{"formula": "monoclinic HfO2", "sg": "P21/c", "case": "Ba atom occupying a Hf lattice site adjacent to an O monovacancy (Ba_{Hf}–V_{O}), minimum-energy configuration at every charge state", "xc": "hybrid DFT (HSE06)", "remark": "the supercell may bias an open shell's anisotropy; not checked against measurements", "lowest eigenvalue of the elastic dipole tensor in charge state -1, with the Fermi level at the VBM (positive for lattice expansion) [eV]": 7.8, "median eigenvalue of Pij for q = -1 and EF = Ev (positive = lattice expansion) [eV]": 17.0, "largest principal value of the elastic dipole tensor in charge state -1 with the Fermi level at the VBM (positive for lattice expansion) [eV]": 24.5}
{"formula": "β-Si3N4", "sg": "P63/m", "case": "C on N's site next to C on N's site, in its lowest form at each charge", "xc": "DFT (r2SCAN)", "remark": "the pair may not be bound; not checked against measurements", "lowest eigenvalue of the elastic dipole tensor in charge state -2, with the Fermi level at the VBM (positive for lattice expansion) [eV]": 1.8, "median eigenvalue of Pij for q = -2 and EF = Ev (positive = lattice expansion) [eV]": 17.2, "largest principal value of the elastic dipole tensor in charge state -2 with the Fermi level at the VBM (positive for lattice expansion) [eV]": 18.4}
{"formula": "HfSiO4", "sg": "I41/amd", "case": "B atom occupying a Si lattice site adjacent to an Y atom occupying a Hf lattice site (B_{Si}–Y_{Hf}), minimum-energy configuration at every charge state", "xc": "DD-r2SCAN", "remark": "not checked against measurements", "lowest principal elastic dipole moment at charge 0 (positive sign: defect expands the lattice) [eV]": 4.7, "middle principal value of the elastic dipole tensor Pij at q = 0 (positive = expands the crystal) [eV]": 8.9, "maximum eigenvalue of the elastic dipole tensor Pij for q = 0 (positive = expansive) [eV]": 12.3}
{"formula": "B1 MgO", "case": "vanadium atom occupying a Mg lattice site, minimum-energy configuration at every charge state", "xc": "hybrid DFT (HSE06)", "remark": "the supercell may bias an open shell's anisotropy; not checked against measurements", "lowest eigenvalue of the elastic dipole tensor in charge state +2, with the Fermi level at the VBM (positive for lattice expansion) [eV]": 1.2, "median eigenvalue of Pij for q = +2 and EF = Ev (positive = lattice expansion) [eV]": 2.1, "largest principal value of the elastic dipole tensor in charge state +2 with the Fermi level at the VBM (positive for lattice expansion) [eV]": 2.1}
{"formula": "zinc-blende GaAs", "case": "Be atom occupying a Ga lattice site adjacent to a Se atom occupying an As lattice site (Be_{Ga}–Se_{As}), minimum-energy configuration at every charge state", "xc": "DD-r2SCAN", "lowest principal elastic dipole moment at charge 0 (positive sign: defect expands the lattice) [eV]": -4.7, "middle principal value of the elastic dipole tensor Pij at q = 0 (positive = expands the crystal) [eV]": -4.7, "maximum eigenvalue of the elastic dipole tensor Pij for q = 0 (positive = expansive) [eV]": -4.4}
{"formula": "CuAu-type In0.5Ga0.5As", "case": "Be atom occupying a Ga lattice site adjacent to a S atom occupying an As lattice site (Be_{Ga}–S_{As}), ordered alloy, lowest-energy configuration for each charge state", "xc": "hybrid DFT (HSE06)", "remark": "not checked against measurements", "lowest principal elastic dipole moment at charge 0 (positive sign: defect expands the lattice) [eV]": -7.7, "middle principal value of the elastic dipole tensor Pij at q = 0 (positive = expands the crystal) [eV]": -7.4, "maximum eigenvalue of the elastic dipole tensor Pij for q = 0 (positive = expansive) [eV]": -6.7}
{"formula": "monoclinic ZrO2", "case": "Ga atom occupying a Zr lattice site adjacent to a Nb atom occupying a Zr lattice site (Ga_{Zr}–Nb_{Zr}), minimum-energy configuration at every charge state", "xc": "hybrid DFT (HSE06)", "remark": "the supercell may bias an open shell's anisotropy; not checked against measurements", "lowest eigenvalue of the elastic dipole tensor in charge state -1, with the Fermi level at the VBM (positive for lattice expansion) [eV]": -13.7, "median eigenvalue of Pij for q = -1 and EF = Ev (positive = lattice expansion) [eV]": -4.8, "largest principal value of the elastic dipole tensor in charge state -1 with the Fermi level at the VBM (positive for lattice expansion) [eV]": -2.0}
{"formula": "wurtzite GaN", "sg": "P63mc", "case": "P atom occupying a N lattice site adjacent to an interstitial Li atom (P_{N}–Li_{i}), minimum-energy configuration at every charge state", "xc": "hybrid DFT (HSE06)", "remark": "not checked against measurements", "lowest eigenvalue of the elastic dipole tensor in charge state +1, with the Fermi level at the VBM (positive for lattice expansion) [eV]": 22.4, "median eigenvalue of Pij for q = +1 and EF = Ev (positive = lattice expansion) [eV]": 23.9, "largest principal value of the elastic dipole tensor in charge state +1 with the Fermi level at the VBM (positive for lattice expansion) [eV]": 24.5}
{"formula": "bixbyite In2O3", "case": "Ge atom occupying an In lattice site adjacent to a N atom occupying an O lattice site (Ge_{In}–N_{O}), minimum-energy configuration at every charge state", "xc": "DFT (r2SCAN)", "remark": "the supercell may bias an open shell's anisotropy; not checked against measurements", "lowest eigenvalue of the elastic dipole tensor in charge state +3, with the Fermi level at the VBM (positive for lattice expansion) [eV]": -1.6, "median eigenvalue of Pij for q = +3 and EF = Ev (positive = lattice expansion) [eV]": 4.0, "largest principal value of the elastic dipole tensor in charge state +3 with the Fermi level at the VBM (positive for lattice expansion) [eV]": 11.8}
{"formula": "c-BAs", "case": "Si atom occupying a B lattice site adjacent to a B monovacancy (Si_{B}–V_{B}), minimum-energy configuration at every charge state", "xc": "DFT (r2SCAN)", "remark": "not checked against measurements", "lowest eigenvalue of the elastic dipole tensor in charge state -2, with the Fermi level at the VBM (positive for lattice expansion) [eV]": 8.3, "median eigenvalue of Pij for q = -2 and EF = Ev (positive = lattice expansion) [eV]": 10.8, "largest principal value of the elastic dipole tensor in charge state -2 with the Fermi level at the VBM (positive for lattice expansion) [eV]": 11.0}
{"formula": "α-Al2O3", "sg": "R-3c", "case": "C atom occupying an Al lattice site adjacent to a Si atom occupying an Al lattice site (C_{Al}–Si_{Al}), minimum-energy configuration at every charge state", "xc": "DD-r2SCAN", "remark": "not checked against measurements", "lowest principal elastic dipole moment at charge 0 (positive sign: defect expands the lattice) [eV]": -8.9, "middle principal value of the elastic dipole tensor Pij at q = 0 (positive = expands the crystal) [eV]": -8.9, "maximum eigenvalue of the elastic dipole tensor Pij for q = 0 (positive = expansive) [eV]": 0.2}
{"formula": "rhombohedral LaAlO3", "sg": "R-3c", "case": "interstitial Ga, in the lowest form on its migration path", "xc": "DFT (r2SCAN)", "remark": "rough, as the host's stress is far from linear; a rival form or path lies close; not checked against measurements", "lowest eigenvalue of the elastic dipole tensor in charge state +1, with the Fermi level at the VBM (positive for lattice expansion) [eV]": 21.6, "median eigenvalue of Pij for q = +1 and EF = Ev (positive = lattice expansion) [eV]": 22.8, "largest principal value of the elastic dipole tensor in charge state +1 with the Fermi level at the VBM (positive for lattice expansion) [eV]": 41.4}